First-principles data

O-deficient site (V_O) with added F close to the a-HfO₂/a-Al₂O₃ interface (d_int = 1.9 Å (in a-Al₂O₃, from interface #1)) was studied in HSE06 hybrid DFT (remark: one site in one model; a lower structure may be missing; not checked against measurements), where its binding energy (positive if bound) relative to interstitial F 5.5 Å into the amorphous Al2O3 (Fermi level at the VBM of amorphous HfO2) equals 2.22 eV and its binding energy (positive if bound) relative to interstitial F 5.5 Å into the amorphous Al2O3 (Fermi level at mid-gap of amorphous HfO2) equals 2.22 eV.